DFT results

Compound  Space group  Theory  Result
rhombohedral Ni₇Rh₂Y₃  R3̄m  DFT (r2SCAN)  average QTAIM atomic volume of Y 14.4 Å3; average QTAIM atomic volume of Ni 14.4 Å3; average QTAIM atomic volume of Rh 17.1 Å3
rhombohedral Ca₂O₆SrW  R3̄  DFT (r2SCAN)  average QTAIM atomic volume of Sr 16.7 Å3; average QTAIM atomic volume of Ca 12.6 Å3; average QTAIM atomic volume of W 8.6 Å3; average QTAIM atomic volume of O 15.2 Å3
orthorhombic LaTe₆Y  Amm2  r2SCAN+rVV10  average QTAIM atomic volume of La 22.0 Å3; average QTAIM atomic volume of Y 16.4 Å3; average QTAIM atomic volume of Te 35.1 Å3
monoclinic Br₂Ga₂I₆Pd  C2/m  r2SCAN+rVV10  average QTAIM atomic volume of Pd 20.1 Å3; average QTAIM atomic volume of Ga 14.7 Å3; average QTAIM atomic volume of I 44.9 Å3; average QTAIM atomic volume of Br 41.4 Å3
monoclinic AlBa₈Sn₂  C2/m  DFT (r2SCAN)  average QTAIM atomic volume of Ba 39.5 Å3; average QTAIM atomic volume of Al 67.2 Å3; average QTAIM atomic volume of Sn 64.2 Å3
Zr3Fe2In3  P-62m  DFT (r2SCAN)  average QTAIM atomic volume of Zr 15.8 Å3; average QTAIM atomic volume of Fe 18.4 Å3; average QTAIM atomic volume of In 24.1 Å3
orthorhombic AsSiZr  Pnma  DFT (r2SCAN)  average QTAIM atomic volume of Zr 13.9 Å3; average QTAIM atomic volume of Si 17.6 Å3; average QTAIM atomic volume of As 23.0 Å3
tetragonal Bi₃Ca₇N₂  I4/mmm  r2SCAN+rVV10  average QTAIM atomic volume of Ca 14.5 Å3; average QTAIM atomic volume of Bi 53.8 Å3; average QTAIM atomic volume of N 19.6 Å3
tetragonal HfNi₄Si₂  P4₂/mnm  DFT (r2SCAN)  average QTAIM atomic volume of Hf 13.1 Å3; average QTAIM atomic volume of Ni 11.9 Å3; average QTAIM atomic volume of Si 12.9 Å3
tetragonal Hf₅Sb₂Sn  I4/mcm  DFT (r2SCAN)  average QTAIM atomic volume of Hf 17.6 Å3; average QTAIM atomic volume of Sn 25.8 Å3; average QTAIM atomic volume of Sb 29.1 Å3
hexagonal AuNdSn  P6₃mc  DFT (r2SCAN)  average QTAIM atomic volume of Nd 20.7 Å3; average QTAIM atomic volume of Au 27.9 Å3; average QTAIM atomic volume of Sn 26.4 Å3
tetragonal Bi₃NiPd₁₂  P4/mmm  DFT (r2SCAN)  average QTAIM atomic volume of Ni 11.8 Å3; average QTAIM atomic volume of Pd 16.4 Å3; average QTAIM atomic volume of Bi 18.5 Å3
monoclinic PRhTe  P2₁/c  DFT (r2SCAN)  average QTAIM atomic volume of Rh 16.5 Å3; average QTAIM atomic volume of P 17.0 Å3; average QTAIM atomic volume of Te 24.3 Å3
orthorhombic CoF₆Fr₂Rb  Immm  r2SCAN+U  average QTAIM atomic volume of Fr 38.2 Å3; average QTAIM atomic volume of Rb 23.5 Å3; average QTAIM atomic volume of Co 7.2 Å3; average QTAIM atomic volume of F 15.3 Å3
KNa3Au2Bi2  Pm  r2SCAN+rVV10  average QTAIM atomic volume of K 21.2 Å3; average QTAIM atomic volume of Na 11.3 Å3; average QTAIM atomic volume of Au 34.7 Å3; average QTAIM atomic volume of Bi 50.3 Å3
orthorhombic Pa₂S₃  Pnma  DFT (r2SCAN)  average QTAIM atomic volume of Pa 20.4 Å3; average QTAIM atomic volume of S 22.3 Å3
tetragonal Ga₉InMg₂  P4/mmm  DFT (r2SCAN)  average QTAIM atomic volume of Mg 6.3 Å3; average QTAIM atomic volume of In 21.0 Å3; average QTAIM atomic volume of Ga 21.1 Å3
monoclinic MnPd₈Ta₂  C2/m  DFT (r2SCAN)  average QTAIM atomic volume of Ta 12.9 Å3; average QTAIM atomic volume of Mn 11.6 Å3; average QTAIM atomic volume of Pd 16.5 Å3
V2O3  P1  r2SCAN+U  average QTAIM atomic volume of V 8.1 Å3; average QTAIM atomic volume of O 11.9 Å3
monoclinic C₂CuO₆Tl₂  P2₁/c  r2SCAN+U  average QTAIM atomic volume of Tl 29.7 Å3; average QTAIM atomic volume of Cu 9.2 Å3; average QTAIM atomic volume of C 3.3 Å3; average QTAIM atomic volume of O 13.9 Å3
hexagonal AuInSc  P6₃/mmc  DFT (r2SCAN)  average QTAIM atomic volume of Sc 11.3 Å3; average QTAIM atomic volume of Au 27.3 Å3; average QTAIM atomic volume of In 21.9 Å3
tetragonal Ir₄MgSb₃Sr₂  P4̄m2  DFT (r2SCAN)  average QTAIM atomic volume of Sr 18.0 Å3; average QTAIM atomic volume of Mg 6.0 Å3; average QTAIM atomic volume of Ir 26.6 Å3; average QTAIM atomic volume of Sb 22.0 Å3
cubic Cu₃O₁₂SrZr₄  Im3̄  r2SCAN+U  average QTAIM atomic volume of Sr 15.1 Å3; average QTAIM atomic volume of Cu 10.5 Å3; average QTAIM atomic volume of Zr 9.9 Å3; average QTAIM atomic volume of O 12.6 Å3
monoclinic Au₆HfTi₂  C2/m  DFT (r2SCAN)  average QTAIM atomic volume of Hf 12.6 Å3; average QTAIM atomic volume of Ti 10.5 Å3; average QTAIM atomic volume of Au 20.8 Å3
triclinic C₁₁H₁₀N₂O₅  P1̄  r2SCAN+rVV10  average QTAIM atomic volume of C 8.9 Å3; average QTAIM atomic volume of H 5.9 Å3; average QTAIM atomic volume of O 16.6 Å3; average QTAIM atomic volume of N 8.8 Å3
tetragonal AlMn₂Ti₃  P4/mmm  DFT (r2SCAN)  average QTAIM atomic volume of Ti 10.6 Å3; average QTAIM atomic volume of Mn 17.1 Å3; average QTAIM atomic volume of Al 18.7 Å3
tetragonal PdRh₃Sb₄Sr₂  P4̄m2  DFT (r2SCAN)  average QTAIM atomic volume of Sr 18.9 Å3; average QTAIM atomic volume of Rh 22.4 Å3; average QTAIM atomic volume of Pd 21.5 Å3; average QTAIM atomic volume of Sb 24.5 Å3
tetragonal Au₄BiIn₃Sr₂  P4̄m2  DFT (r2SCAN)  average QTAIM atomic volume of Sr 21.0 Å3; average QTAIM atomic volume of Au 29.7 Å3; average QTAIM atomic volume of In 22.8 Å3; average QTAIM atomic volume of Bi 29.8 Å3
orthorhombic ILiO₃  Pna2₁  DFT (r2SCAN)  average QTAIM atomic volume of Li 3.0 Å3; average QTAIM atomic volume of I 18.3 Å3; average QTAIM atomic volume of O 16.6 Å3
2H-S₂V  -  r2SCAN+rVV10  average QTAIM atomic volume of V 8.8 Å3; average QTAIM atomic volume of S 22.2 Å3
orthorhombic BrCl₂ILi₄  Pmn2₁  r2SCAN+rVV10  average QTAIM atomic volume of Li 3.8 Å3; average QTAIM atomic volume of I 54.9 Å3; average QTAIM atomic volume of Br 44.5 Å3; average QTAIM atomic volume of Cl 38.1 Å3
MgZrPt  Pnma  DFT (r2SCAN)  average QTAIM atomic volume of Mg 6.5 Å3; average QTAIM atomic volume of Zr 15.2 Å3; average QTAIM atomic volume of Pt 35.9 Å3